Simulation summary

Crystal; Symmetry; Case; Theory; Result
calcite-type ScBO₃(01-12) surface; R-3c; terminated by a half-occupied layer of BO over O; DFT-r2SCAN; "outer atoms move out from slab middle (B) -0.62 Å; outer atoms move out from slab middle (O) -0.25 Å"
TiIrGe; Pnma; (101) surface, ending in Ge over Ti; DFT-r2SCAN; outer atoms move out from slab middle (Ge) 0.15 Å
K6Co2O7; P21/c; (10-2) surface, ending in O over K; r2SCAN+U; outer atoms move out from slab middle (O) -0.01 Å
tetragonal Mn₃Pt(112) surface; I4/mmm; terminated by Mn₃Pt over Mn₃Pt; DFT-r2SCAN; "outer atoms move out from slab middle (Mn) 0.05 Å; outer atoms move out from slab middle (Pt) -0.09 Å"
orthorhombic Bi₂OS₂(150) surface; Cmc2₁; terminated by a half-occupied layer of O₂S₂ over Bi; DFT-r2SCAN; "outer atoms move out from slab middle (O) -0.35 Å; outer atoms move out from slab middle (S) -0.01 Å"
orthorhombic Ca₂Pd₂Ge(010) surface; Fdd2; terminated by a half-occupied layer of Ge over Ca; DFT-r2SCAN; outer atoms move out from slab middle (Ge) -0.20 Å
monoclinic Rb₂ZrMo₃O₁₂(110) surface; C2/c; terminated by O (out of RbMoO) over 2 O, RbMo (out of RbMoO) and RbO; DFT-r2SCAN; outer atoms move out from slab middle (O) 0.12 Å
monoclinic K₃DyAs₂S₈(11-1) surface; C2/c; terminated by a half-occupied layer of K over a half-occupied layer of K, a half-occupied layer of K and S; r2SCAN+rVV10; outer atoms move out from slab middle (K) -0.27 Å
orthorhombic Ba₆Mn₅O₁₆(001) surface; Cmce; terminated by a half-occupied layer of O over Mn; r2SCAN+U; outer atoms move out from slab middle (O) -0.31 Å
monoclinic BaBe(PO₄)F(010) surface; Cc; terminated by O over O; DFT-r2SCAN; outer atoms move out from slab middle (O) -0.14 Å
SnS; Cmcm; (001) surface, ending in SnS over SnS; r2SCAN+rVV10; "outer atoms move out from slab middle (Sn) -0.02 Å; outer atoms move out from slab middle (S) -0.16 Å"
CuMg2O3; C2/m; (20-1) surface, ending in O over Mg; DFT-r2SCAN; outer atoms move out from slab middle (O) -0.09 Å
HfCr2; Fd-3m; (110) surface, ending in half a plane of Cr over HfCr; DFT-r2SCAN; outer atoms move out from slab middle (Cr) 0.09 Å
triclinic C₂₀H₃₂CdN₄O₆S₂(110) surface; P-1; terminated by OH₂ over OH₂ and CH; r2SCAN+rVV10; "outer atoms move out from slab middle (H) 0.04 Å; outer atoms move out from slab middle (O) -0.09 Å"
10H-ZnS(10-10) surface; -; terminated by Zn₃S₃ over Zn₄S₄; DFT-r2SCAN; outer atoms move out from slab middle (S) 0.21 Å
tetragonal Ag₂MgSnSe₄(001) surface; I-42m; terminated by a half-occupied layer of Ag over 2 Se; r2SCAN+rVV10; outer atoms move out from slab middle (Ag) -1.30 Å
orthorhombic YbNi(100) surface; Pnma; terminated by Yb over Ni; DFT-r2SCAN; outer atoms move out from slab middle (Yb) -0.09 Å
B2 YZn(111) surface; Pm-3m; terminated by a half-occupied layer of Zn over Y; DFT-r2SCAN; outer atoms move out from slab middle (Zn) -0.37 Å
Pd2Sn; Pnma; (101) surface, ending in Pd over Sn and 2 Pd; DFT-r2SCAN; outer atoms move out from slab middle (Pd) -0.26 Å
rhombohedral HgGa₄As₄S(11-20) surface; R3m; terminated by HgGa₄As₄S over HgGa₄As₄S; DFT-r2SCAN; "outer atoms move out from slab middle (Ga) -0.47 Å; outer atoms move out from slab middle (Hg) -0.37 Å; outer atoms move out from slab middle (S) 0.25 Å; outer atoms move out from slab middle (As) 0.22 Å"
orthorhombic NiMoO₄(010) surface; Cmcm; terminated by 2 O over Mo; r2SCAN+U; outer atoms move out from slab middle (O) -0.04 Å
Hf2NbSb; P4/mmm; (100) surface, ending in half a plane of NbSb over 2 Hf; DFT-r2SCAN; "outer atoms move out from slab middle (Nb) -0.40 Å; outer atoms move out from slab middle (Sb) 0.02 Å"
monoclinic Pb₃Bi₂S₆(010) surface; C2/m; terminated by Pb₃Bi₂S₆ over Pb₃Bi₂S₆; r2SCAN+rVV10; outer atoms move out from slab middle (Bi) -0.16 Å
tetragonal RhIr₃(112) surface; I4/mmm; terminated by RhIr₃ over RhIr₃; DFT-r2SCAN; "outer atoms move out from slab middle (Ir) -0.06 Å; outer atoms move out from slab middle (Rh) -0.03 Å"
cubic ordered AlSb₀.₂₅As₀.₇₅(210) surface; P-43m; terminated by a half-occupied layer of SbAs over Al; r2SCAN+rVV10; "outer atoms move out from slab middle (Sb) -0.05 Å; outer atoms move out from slab middle (As) 0.15 Å"
rhombohedral Y₂CSe(0001) surface; R-3m; terminated by a half-occupied layer of Se over Y; DFT-r2SCAN; outer atoms move out from slab middle (Se) -0.14 Å
orthorhombic YRhIr(011) surface; Imma; terminated by a half-occupied layer of Rh over Y; DFT-r2SCAN; outer atoms move out from slab middle (Rh) -0.08 Å
TmAuIn; P-62m; (10-10) surface, ending in half a plane of TmAuIn over In; DFT-r2SCAN; "outer atoms move out from slab middle (Tm) -0.32 Å; outer atoms move out from slab middle (In) 0.45 Å; outer atoms move out from slab middle (Au) -0.21 Å"
trigonal Li₅In₄(0001) surface; P-3m1; terminated by a half-occupied layer of Li over Li and In; DFT-r2SCAN; outer atoms move out from slab middle (Li) -0.27 Å
trigonal Sr₃Mg₂Cu₂Sb₄(10-11) surface; P-3m1; terminated by Cu over Sb, Sr, Mg and Sb; r2SCAN+rVV10; outer atoms move out from slab middle (Cu) -0.57 Å
orthorhombic CaMgPb(001) surface; Pnma; terminated by Ca over Pb; DFT-r2SCAN; outer atoms move out from slab middle (Ca) -0.15 Å
ScPtGa2; Cmcm; (021) surface, ending in Sc over 2 Ga; DFT-r2SCAN; outer atoms move out from slab middle (Sc) -0.32 Å